Computed values

Crystal & Space group & Case & Theory & M$_{tot}$ per cell [Bohr magnetons] & Largest on-site spin moment [Bohr magnetons] \\
\hline
HfZr2TiO8 & C222 & V substituting for Zr, 25% V & PBE & 1 & 1.047 \\